DFT results

compound  space group  theory  density [g/cm³]  mean distance to the nearest neighbour [Å]  mean distance from Te to its 6 nearest neighbours [Å]  mean distance from Se to its 6 nearest neighbours [Å]
Y3GeTeSe  C2, No. 5  DFT-r2SCAN  5.713  2.898  3.069  2.987